First-principles data

Crystal; Case; Theory; Remark; Reaction energy for uptake of the ligand [eV]
clean (0001)-oriented α-Al2O3 slab; reaction Al* + CF3COOH(g) → Al(CF3COO)* + H* (on O) at a top Al atom (originally bonded to 3 O), surface area of 1.37 nm² per cell; rev-vdW-DF2//r2SCAN+rVV10; not checked against measurements; -2.33